molybdenum (Mo) in Im$\bar{3}$m, No. 229, cleavage fracture on a (100) plane decorated with P_Mo substitutional defects, 2.52 P per nm² or 1 per 4 primitive cells of the plane, neutral cell, cut between atomic planes 1.58 Å apart
functional: r2SCAN
remark: this method missed its lab check; r2SCAN probably overstates the clean faces' magnetism
change in the relaxed work of separation per P atom (its segregation energy from the crystal to the new surface, negative if it embrittles): -2.24 eV
relative change in the relaxed work of separation (from the pure crystal's): -13.3 %

aqueous-phase scission of the germanium–oxygen bond in Ge(OH)$_{3}$-OGe(OH)$_{3}$ (a molecular model for GeO$_{2}$) by HF, 2 further explicit waters, etchant at 1 mol/L, associative path
functional: ωB97M-V/SMD//B3LYP-D4
remark: this method missed its lab check
electronic energy of the reactant complex relative to the separated reactants: -53.9 kJ/mol
electronic energy of the first transition state relative to the separated reactants (Ge-F forms and H transfer): -31.8 kJ/mol
electronic energy of the first intermediate relative to the separated reactants (adduct): -54.1 kJ/mol
electronic energy of the second transition state relative to the separated reactants (H transfer): -48.7 kJ/mol
electronic energy of the second intermediate relative to the separated reactants (adduct): -60.1 kJ/mol
electronic energy of the product complex relative to the separated reactants: -57.5 kJ/mol

amorphous gallium-zinc oxide (1:5 Ga:Zn), O atom (bonded to 1 Ga and 2 Zn; to 1 Ga and 3 Zn without the defect; 1.77 Å from the defect) at an O vacancy (charge +2; the missing O was bonded to 1 Ga and 2 Zn; nearest metals Ga at 1.8 Å, Zn at 2.1 Å, Zn at 2.5 Å, Zn at 3.2 Å and Zn at 3.6 Å)
functional: HSE06 on r2SCAN geometries
remark: such values missed their lab check; a learned potential made the glass
quadrupole coupling C_Q of ¹⁷O: 6.06 MHz

amorphous HfO2 with 6.7 OH per nm², then modified (added HF: 1.7 per nm²), recoil ejection of HfF(OH) from the surface, kick along the outward normal to the group HfF(OH) as a whole, which has 4 Hf-O bonds to the surface and whose Hf lies 2.06 Å below the highest atom, 1.19 nm² cell at 0 K, one trajectory after a recoil of 10.69 eV, the departing fragment being the kicked atoms with any ligands that hung on them, less any that have broken away
functional: r2SCAN molecular dynamics
remark: may be off, as the trajectory didn't conserve energy well; a learned potential made the glass
kinetic energy of the departing fragment along the normal (at 264.75 fs): 0.74 eV
kinetic energy of the departing fragment along the normal (at 343.86 fs): 0.38 eV

a-InGaZnO (In:Ga:Zn = 10:1:1), O atom (bonded to 3 In at 2.10 to 2.18 Å), defect-free, quenched sample 6
functional: r2SCAN with semicore states
remark: such values missed their lab check; a learned potential made the glass
quadrupole coupling C_Q of ¹⁷O: 2.41 MHz

α-quartz silicon dioxide, carbon–lithium complex (C$_{O}$–Li$_{i}$), net spin 2 μB at charge +1 and 1 μB at charge 0, in a metastable form at charge +1
functional: DD-r2SCAN
remark: the pair isn't bound at some charges; such barriers missed their lab check, and real ones can be far lower
classical capture barrier from the configuration-coordinate curves (hole capture at charge 0): 0.86 eV
Marcus capture barrier (hole capture at charge 0): 0.67 eV

anatase TiO$_{2}$ supercell of 16 formula units with 1 Lu and 1 Ta substituting for Ti, lowest arrangement found, stress-free, space group Pm
functional: HSE06 on r2SCAN+rVV10 geometries
remark: not checked against measurements; 4f levels left out
calculated band gap: 3.69 eV

H-terminated Si(100)-(2×1) (one H per dimer atom), band of the skeletal bend at Mo bonded to three N and Si (mixed with the motion of the slab's own bonds; the lower in wavenumber of 2 such; one mode per cell) at the reacting site after the step Si-H* + Mo(NtBu)2(NMe2)2 → Si-Mo(NtBu)2(NMe2)* + HNMe2, 1.2 nm² cell
functional: r2SCAN+rVV10
remark: the product may have lower forms; less sure, as it couples to atoms that were held
share of the named motion in the band: 23 %

gas-phase dissociative ionization e⁻ + HfCl3(hmds) → HfCl2(hmds)⁺ (rearranged) + Cl + 2 e⁻, hmds: bis(trimethylsilyl)amido
functional: r2SCAN-D4//ωB97X-D3(BJ)
remark: not checked against measurements
thermochemical threshold energy at 0 K: 10.64 eV

galena (lead(II) sulfide), silicon-on-lead substitution (SiPb)
functional: DD-RSH-CAM
distance from the Si atom to its nearest neighbour, S (charge +2): 2.12 Å
displacement of the Si atom from the lattice site (charge +2): 0.81 Å

Ru(10$\bar{1}$0) with subsurface interstitial O, the most weakly bound atom of an adsorbed layer of 10.1 O atoms/nm² (7 per cell), with the others left on the surface, most stable site 2.15 to 4.3 Å deep
functional: r2SCAN+rVV10 on rescaled rev-vdW-DF2 geometries
remark: the same calculation in rev-vdW-DF2 missed its lab check on pure metals; metastable, as a structure with another adatom moved lies lower
energy relative to O on the surface: 3.12 eV

H_i point defect near the interface of a-Al$_{2}$O$_{3}$ on a-SiO$_{2}$, 3.0 Å into the amorphous Al2O3 from interface 1, bonded to 1 O at charge +1, bonded to 2 Al at charge -1
functional: HSE06
remark: one site in one model; its depth differs with its charge; this method missed its lab check; includes rebonding
mass-weighted displacement ΔQ between the charge states (+1/-1): 13.7 amu^½ Å

solution-phase (aqueous) cleavage of Ge-O in GeH$_{3}$-OH by the OH⁻ ion, 3 further explicit waters, etchant at 1 mol/L, associative path
functional: LC-ωPBE-D3(BJ)/SMD//B3LYP-D4
remark: this method missed its lab check
Gibbs energy of the reactant complex relative to the separated reactants (25 °C): 17.0 kJ/mol
Gibbs energy of the first transition state relative to the separated reactants (Ge-O forms and H transfer, 25 °C): 42.9 kJ/mol
Gibbs energy of the intermediate relative to the separated reactants (adduct, 25 °C): 38.0 kJ/mol
Gibbs energy of the second transition state relative to the separated reactants (Ge-O breaks and H transfer, 25 °C): 43.4 kJ/mol
Gibbs energy of the product complex relative to the separated reactants (25 °C): 15.6 kJ/mol

H-covered AlN(000-1), neutral Sb atom on N's site, H on three top atoms in four, 1.00 nm² cell
functional: r2SCAN+rVV10
remark: includes a rearrangement of the surface; its k-points omit Γ, so the gap may be too wide
highest occupied level of the slab (with Sb in the top atomic layer (a covered site), relative to vacuum): -4.17 eV
lowest unoccupied level of the slab (with Sb in the top atomic layer (a covered site), relative to vacuum): -1.32 eV
highest occupied level of the slab (with Sb in the top atomic layer (a threefold site), relative to vacuum): -4.49 eV
lowest unoccupied level of the slab (with Sb in the top atomic layer (a threefold site), relative to vacuum): -1.12 eV

a-InGaZnO (In:Ga:Zn = 3:1:1), Ga atom (bonded to 4 O at 1.81 to 1.94 Å), defect-free, quenched sample 7
functional: LAK on r2SCAN geometries
remark: such values missed their lab check; a learned potential made the glass
quadrupole coupling C_Q of ⁷¹Ga: 26.9 MHz

amorphous MgAl2O4, one He atom, at one cell's bottleneck, in a ring of 3 Al, 1 Mg and 4 O atoms, centred 1.79 Å from the nearest atom of the undisturbed glass, closest contact He to Al 1.87 Å
functional: rev-vdW-DF2 on r2SCAN+rVV10 geometries
remark: not checked against measurements; a learned potential made the glass
barrier to permeation (highest point of the easiest path through the glass, relative to the free gas): 1.73 eV
barrier to diffusion (highest point of the easiest path through the glass, relative to the lowest site): 1.67 eV

O$_{3}$ adsorbed on Rh(211) already carrying 2.8 CH$_{2}$CHCH$_{2}$ adsorbates per square nanometre, 1.07 nm² cell
functional: rev-vdW-DF2
remark: an adsorbed state may be short-lived; it may split as it lands
net Bader charge on the adsorbate: -0.89 e
work function change on adsorption: 0.28 eV
highest harmonic wavenumber of the adsorbate: 769 cm-1

Sc(Me-amd)3 adsorbed on Al/Sc-terminated Al3Sc(111) precovered with 6.9 CH3 per nm², 2.03 nm² cell, Me-amd: N,N'-dimethylacetamidinate
functional: optB88-vdW//rev-vdW-DF2
remark: the same calculation in rev-vdW-DF2 missed its lab check on clean surfaces
adsorption energy (negative if bound): -1.23 eV

loss of H⁺ and H$_{2}$O from [ScCl$_{2}$(H$_{2}$O)$_{5}$]⁺ to give [ScCl$_{2}$(OH)(H$_{2}$O)$_{3}$] in water
functional: PBE0-D3(BJ)/SMD//B3LYP-D4 with no outer waters and a literature proton hydration energy
remark: the same calculation in ωB97M-V/SMD missed its lab check; the method's mean absolute error on like measurements is 4.1 log units
pKa at 25 °C: 0.6

gaseous Ga(tBu), name: (tert-butyl)gallium
functional: G0W0@ωB97X-D3(BJ)//ωB97X-D3(BJ)
remark: not checked against measurements
binding energy of occupied level 8 (counted from the highest, with levels of like energy grouped): 17.8 eV
binding energy of occupied level 9 (counted from the highest, with levels of like energy grouped): 22.2 eV
binding energy of occupied level 10 (counted from the highest, with levels of like energy grouped): 25.2 eV
binding energy of occupied level 11 (counted from the highest, with levels of like energy grouped): 25.2 eV
binding energy of occupied level 12 (counted from the highest, with levels of like energy grouped): 25.8 eV

diamond-cubic germanium in Fd$\bar{3}$m, No. 227, boron–antimony complex (BGe–SbGe), at the measured lattice, charge 0
functional: r2SCAN
Bader charge of Ge (mean over 3 atoms 2.7 Å from the defect's centre): 0.12 e
Bader charge of Ge (mean over 3 atoms 3.3 Å from the defect's centre): -0.01 e
Bader charge of Ge (mean over 5 atoms 4.1 Å from the defect's centre): -0.01 e
Bader charge of Ge (mean over 3 atoms 4.8 Å from the defect's centre): -0.01 e
Bader charge of Ge (mean over 3 atoms 5.2 Å from the defect's centre): 0.00 e
Bader charge of Ge (mean over 2 atoms 5.6 Å from the defect's centre): -0.01 e

h-BN in P63/mmc, Al on B's site next to a vacancy of N, at the measured lattice, charge 0, spin 1/2, about C2 symmetry, nucleus: B with 3 N at 1.44 Å, 2.47 Å from the atom with the most spin, mean of 2 alike
functional: PBEsol on HSE06 geometries
isotropic ¹¹B hyperfine coupling a: 12.2 MHz
axial ¹¹B hyperfine coupling b (A∥ = a + 2b): 1.62 MHz
quadrupole coupling eQVzz/h of ¹¹B: 3.44 MHz
net spin on the atom (in its Voronoi cell): 0.012 electrons

clean Si$_{0.75}$Ge$_{0.25}$(001)-(2×1) surface, pseudomorphically strained to Si (−1.0% strain), reaction Pb (adatom) + Si (top layer) → Pb (top layer) + Si (adatom) (an adatom's exchange into the top layer), 2.36 nm² cell
functional: RPBE//r2SCAN+rVV10
remark: not checked against measurements; a structure isn't fully relaxed; one random arrangement of the alloy
activation barrier: 1.31 eV
reverse barrier: 0.93 eV

Al6Re in Cmcm, 0.2 at.% excess Re
functional: RPBE + dilute-defect thermodynamics
remark: the same calculation in r2SCAN missed its lab check on diffusion in compounds; a lower path may exist; may not be converged with the cell's size
effective activation energy at 300 °C of diffusion by the Re vacancy, formation plus migration (along c): 6.72 eV

gas-phase dissociative electron attachment e⁻ + MgH(NEt2) → Mg(NEt2)⁻ + H
functional: B2GP-PLYP-D3(BJ)//ωB97X-D3(BJ)
remark: not checked against measurements
thermochemical threshold energy at 0 K: 1.95 eV

silicon nitride (Si$_{3}$N$_{4}$), lattice Si atom given an initial recoil energy, β-Si3N4 structure, bonded to 4 N, 182-atom cell at 0 K, kicked along [-0.54 0.06 0.49 -1], 34° from pointing at a bonded neighbour, on a line that passes 0.3 Å from the Si atom 3.0 Å ahead
functional: r2SCAN molecular dynamics
farthest excursion of the struck atom (after a recoil of 88.7 eV): 3.78 Å
farthest excursion of the struck atom (after a recoil of 97.2 eV): 4.12 Å
farthest excursion of the struck atom (after a recoil of 106 eV): 4.45 Å

surface step SiCl$_{2}$OC(CH$_{3}$)(CHC(CH$_{3}$)(O))* → acac* + SiCl$_{2}$* on the Sc/Si-terminated ScSi(010) surface (axes c < a < b), acac: acetylacetonate
functional: RPBE//rev-vdW-DF2
remark: not checked against measurements
reaction energy (each species adsorbed separately): -0.66 eV

monoclinic P21/c HfO$_{2}$ co-doped with Mg (3.12%) and Ta (6.25%) on the cation sublattice, stress-free, one quasi-random Hf29Ta2MgO64 cell
functional: PBEsol
mean static permittivity (at fixed strain): 18.8
lowest principal static permittivity (at fixed strain): 15.3
middle principal static permittivity (at fixed strain): 19.4
highest principal static permittivity (at fixed strain): 21.5

Al- and Nb-codoped o-HfO$_{2}$ (Pca2₁), Al at 6.25% and Nb at 6.25% of the cation sublattice, clamped to the polar phase's (001) plane at -2% biaxial strain, in its own lowest orientation, one quasi-random Hf28Al2Nb2O64 cell
functional: PBEsol
remark: not checked against measurements
energy relative to the polar Pca21 film: -14.3 meV per formula unit

t-Hf$_{0.5}$Zr$_{0.5}$O$_{2}$ (101) slab in vacuum (P42/nmc, 6 cation layers), indexed on a 3.6 × 3.6 × 5.2 Å cell, Hf and Zr in alternate planes, bare, doped with 1 Ta for Hf and 1 N for O per 45 Å² cell, dopants in the second cation layer
functional: r2SCAN+rVV10
remark: not checked against measurements; the doped film is only metastable
solution energy (taking up monoclinic TaON and giving off monoclinic HfO2): 0.273 eV per Ta
change on doping in the vacuum-level step (face near the dopants minus far face): -1.11 eV

oxygen-vacancy–fluorine complex near the interface of an amorphous HfO$_{2}$ film on amorphous SiO$_{2}$, 2.7 Å into the amorphous HfO2 from interface 1
functional: r2SCAN
remark: one site in one model; includes a wider rearrangement of the stack; a lower structure may be missing; not checked against measurements
binding energy (positive if bound) relative to interstitial F 4.7 Å into the amorphous HfO2 (Fermi level at the VBM of amorphous HfO2): 1.68 eV
binding energy (positive if bound) relative to interstitial F 4.7 Å into the amorphous HfO2 (Fermi level at mid-gap of amorphous HfO2): 1.68 eV

bare m-ZrO$_{2}$($\bar{1}$11) with adsorbed InCl$_{3}$, coverage 0.75 per nm², intact
functional: ωB97M-V//r2SCAN+rVV10
remark: not checked against measurements; counts from the monomer, though the vapour can be largely dimers
adsorption energy (negative if bound): -3.08 eV